First-principles data

Task: estimate the SCAN+rVV10 result for a neutral Br vacancy defect in tetragonal Cs2RuCl5Br (space group I4mm, no. 107) (36-atom cell, from the pure elements) (remark: doubtful: it includes the strain energy of another functional's geometry).
Answer: defect formation enthalpy ΔHf 1.62 eV

Q: What does DFT-r2SCAN give for a neutral K-on-Cs antisite (next to 3 Bi and 6 Cs) in Cs5KBi2 (space group P-6m2) (32-atom cell, from the pure elements)?
A: The defect formation enthalpy ΔHf is -0.14 eV.

Task: estimate the PET-OMAD-S (machine-learned potential) result for a neutral Ne interstitial in Mg6In2N (space group P4/mmm) (36-atom cell, from the pure elements).
Answer: defect formation enthalpy ΔHf 2.39 eV

Q: What does GAM give for a neutral Si vacancy defect (next to 2 Hf, 2 Si and 4 Ti) in triclinic HfTi2VSi8 (space group P1, no. 1) (36-atom cell, from the pure elements) (remark: doubtful: it includes the strain energy of another functional's geometry)?
A: The defect formation enthalpy ΔHf is 2.95 eV.

Q: What does DFT-HSE06 give for a neutral Nb-on-Ir antisite in Nb8Ir (space group Fmmm) (36-atom cell, Nb-rich) (remark: doubtful: it includes the strain energy of another functional's geometry)?
A: The defect formation enthalpy ΔHf is -0.14 eV.

Q: What does WC give for a neutral Sn vacancy (site 3 of 3) in Sn3Ge5 (space group Cm) (32-atom cell, Ge-rich) (remark: doubtful: it includes the strain energy of another functional's geometry)?
A: The defect formation enthalpy ΔHf is 2.14 eV.

Q: What does DFT-r2SCAN give for a neutral Cu vacancy defect (site 9 of 10) in triclinic AgCu19 (space group P-1, no. 2) (40-atom cell, Ag-rich)?
A: The defect formation enthalpy ΔHf is 1.20 eV.

Task: estimate the DFT (LDA) result for a neutral Sn vacancy (site 4 of 8) in Sn8Ge7Si (space group P3m1) (48-atom cell, from the pure elements) (remark: doubtful: it includes the strain energy of another functional's geometry).
Answer: defect formation enthalpy ΔHf 1.71 eV

Task: estimate the PET-MAD-S 1.6 (machine-learned potential) result for a neutral Cu vacancy defect in hexagonal LaNi3Cu2 (space group P6/mmm, no. 191) (36-atom cell, from the pure elements).
Answer: defect formation enthalpy ΔHf 0.81 eV

Q: What does PET-OMat-S (machine-learned potential) give for a neutral Al vacancy defect in monoclinic NiCu2Al (space group Cm, no. 8) (36-atom cell, from the pure elements)?
A: The defect formation enthalpy ΔHf is 0.99 eV.

Task: estimate the DFT-r2SCAN result for a neutral Ti-on-Hf antisite in a sheet of HfTiSnS6 (36-atom cell, from the pure elements) (remark: doubtful: it includes the strain energy of another functional's geometry).
Answer: defect formation enthalpy ΔHf 0.96 eV

Task: estimate the DFT-HSE06 result for a neutral Fe-on-Al antisite in FeAlF6 (space group P-31c) (48-atom cell, from the pure elements) (remark: doubtful: two programs disagree under PBEsol).
Answer: defect formation enthalpy ΔHf 4.33 eV